DFT results

HSE06 (partly with r2SCAN force constants) + T-matrix and Boltzmann transport run on bixbyite In2O3 (Ia-3), Pb on In's site, C2-symmetric In site, charge +1, no free-carrier scattering, 1e20 defects/cm³, 300 K, relaxation-time approximation (remark: the same calculation in r2SCAN missed its lab check on dopants that give free carriers; the defect's scattering is probably a little low) finished: phonon frequency at 50% thermal conductivity accumulation = 1.5 THz, phonon MFP Λ at κ_cum/κ_L = 50% = 120 nm
HSE06 (partly with r2SCAN force constants) + T-matrix and Boltzmann transport run on B4 ZnO, point defect Ni_i, RTA at 300 K, q = +2, S = 2/2, n_def = 1×10²⁰ cm⁻³, without phonon–carrier scattering (remark: the same calculation in r2SCAN missed its lab check on dopants that give free carriers; the defect's scattering is probably a little low; leaves out scattering by the defect's spin or reorientation) finished: phonon frequency at 50% thermal conductivity accumulation = 1.6 THz, phonon MFP Λ at κ_cum/κ_L = 50% = 220 nm
HSE06 (partly with r2SCAN force constants) + T-matrix and Boltzmann transport run on diamond cubic Si, point defect S_Si, neutral defects, 1 × 10²⁰ cm⁻³, 300 K, RTA (remark: the same calculation in r2SCAN missed its lab check; rough, as its electronic state depends on the k-points; the force constants are rough) finished: phonon frequency at 50% thermal conductivity accumulation = 1.3 THz, phonon MFP Λ at κ_cum/κ_L = 50% = 1000 nm
HSE06 (partly with r2SCAN force constants) + T-matrix and Boltzmann transport run on zinc blende ZnSe, point defect Si_Zn, +2 charge state, 1 × 10²⁰ defects per cm³, at 300 K within the relaxation time approximation, excluding scattering by free carriers (remark: the same calculation in r2SCAN missed its lab check on dopants that give free carriers; the defect's scattering is probably a little low) finished: phonon frequency at 50% thermal conductivity accumulation = 1.2 THz, phonon MFP Λ at κ_cum/κ_L = 50% = 160 nm
PBEsol (partly with r2SCAN force constants) + T-matrix and Boltzmann transport run on monoclinic HfO2, point defect As_i, +3 charge state, 1 × 10²⁰ defects per cm³, at 300 K within the relaxation time approximation, excluding scattering by free carriers (remark: the same calculation in r2SCAN missed its lab check on dopants that give free carriers; the defect's scattering is probably a little low; the host's anharmonic force constants fit less well than usual) finished: phonon frequency at 50% thermal conductivity accumulation = 1.9 THz, phonon MFP Λ at κ_cum/κ_L = 50% = 43 nm
PBEsol (partly with r2SCAN force constants) + T-matrix and Boltzmann transport run on monoclinic Ga2O3, point defect Gd_Ga, octahedral Ga site, neutral charge state, defect concentration 1 × 10²⁰ cm⁻³, T = 300 K, RTA (remark: the same calculation in r2SCAN missed its lab check) finished: phonon frequency at 50% thermal conductivity accumulation = 2.2 THz, phonon MFP Λ at κ_cum/κ_L = 50% = 35 nm